Simulation summary

| crystal | system | theory | remark | core-level In 3d binding-energy shift (relative to its element's mean in the defect-free film) [eV] |
|---|---|---|---|---|
| InGaZnO4 in a low-density amorphous state at 5.24 g/cm³ | In atom (neighbours O at 2.01, 2.06, 2.11 and 2.17 Å; nearest metal In at 3.39 Å), defect-free quenched configuration #2 | r2SCAN ΔSCF | not checked against measurements; a learned potential made the glass | 0.14 |